Simulation summary

compound & system & method & remark & NQCC C_Q for ¹⁷O [MHz] & η (EFG) \\
\hline
InGaZnO4 in the amorphous phase & O atom (bonded to 1 Ga and 3 Zn; 2.77 Å from the defect) at interstitial H (charge -1; as a hydroxyl; nearest metals Zn at 2.4 Å, Zn at 2.4 Å, Zn at 2.4 Å, Zn at 2.9 Å and Zn at 3.0 Å) & r2SCAN & such values missed their lab check; a learned potential made the glass; metals trap two of the electrons, and in HSE06 such forms are almost never as stable as charge +1; includes a lasting rearrangement of the glass & 3.10 & 0.72 \\